Calculated properties

Crystal	Case	Method	Remark	Electronic energy of the product complex relative to the separated reactants [kJ/mol]
hydrolytic cleavage of the silicon–carbon bond of the SiCN model compound Si(NH2)3-CH2SiH3 by H2O in an aqueous medium	3 further explicit waters, in pure water, associative path	ωB97M-V/SMD//B3LYP-D4	this method missed its lab check	-155.1
the aqueous cleavage of the Si-N bond of Si(OPO(OH)2)(OH)2-NHSiH3 (a cluster model of nitride in phosphoric acid) by water	3 further explicit waters, in pure water, associative path	ωB97M-V/SMD//B3LYP-D4	this method missed its lab check	-125.5